The band of the O-H stretch of weakly hydrogen-bonded OH bonded to Si (the lower in wavenumber of 2 such; one mode per cell) at the reacting site before the step O-Hf(C5H5)2Cl* + H2O → O-Hf(C5H5)2(OH)* + HCl (earlier: HfCp2Cl2 binds at O-H and loses Cl as HCl) on α-cristobalite SiO2(101) with 4.9 single silanols per nm² (1.6 nm² cell) was studied in rev-vdW-DF2 (remark: such values missed their lab check in r2SCAN+rVV10), where its harmonic wavenumber equals 3545 cm-1.